DFT results

## Ni2CuSn (space group F-43m, no. 216), under an applied pressure of 4.5 GPa
DFT (LDA) results
density of states within about 0.2 eV of the Fermi level: 0.514 states/eV per atom
mean Fermi velocity: 6.527 10⁵ m/s